Computed values

Q: What does r²SCAN give for the (100) surface plane of orthorhombic RhTi7 [Immm] (7.7-Å-thick slab)?
A: The work function Φ is 3.4 eV.